DFT results

Sr2CaO3 (space group P-3m1), N substituting for O (next to 3 Ca and 3 Sr), under -2.4% of biaxial strain in the (0001) plane ({111} on the underlying cubic axes), 16.7% N by revPBE -> cell spin magnetic moment 1 μ_B, max. atomic spin moment ms 0.332 μ_B
YGaAlN3 (space group Cm), Zn substituting for Al, 1 in 6 by r2SCAN meta-GGA -> cell spin magnetic moment 1 μ_B, max. atomic spin moment ms 0.269 μ_B
rhombohedral K₅Cl₃Br₂ (space group R-3m), Sr_K (site 3 of 3), with 6.67% strontium by WC (remark: doubtful: the moment doesn't fit the electron count, so bands are partly filled on this k-mesh) -> cell spin magnetic moment 0.556 μ_B, max. atomic spin moment ms 0.054 μ_B
chalcopyrite AgGaS₂ (space group I-42d), V_Ag⁰, supercell size: 32 atoms by PBEsol+D3(BJ) (remark: doubtful) -> cell spin magnetic moment 0.301 μ_B, max. atomic spin moment ms 0.024 μ_B
trigonal Cd₃SSe₂ (space group P3m1), Sb_Cd (site 6 of 6), sublattice concentration 1/18 by DFT (PBEsol) (remark: doubtful: the moment doesn't fit the electron count, so bands are partly filled on this k-mesh) -> cell spin magnetic moment 0.778 μ_B, max. atomic spin moment ms 0.164 μ_B
MnS (space group R-3m), Cd substituting for Mn, 1 in 14 by PBE+rVV10L+U -> cell spin magnetic moment 5 μ_B, max. atomic spin moment ms 4.538 μ_B
orthorhombic CuGaO₂ (space group Pna2₁), V_Ga⁰, supercell size: 32 atoms by r2SCAN meta-GGA -> cell spin magnetic moment 3 μ_B, max. atomic spin moment ms 0.393 μ_B
tetragonal TaSbV₂O₁₀ (space group P4), Vac_V⁰, supercell size: 28 atoms by DFT (PBE) -> cell spin magnetic moment 5 μ_B, max. atomic spin moment ms 0.793 μ_B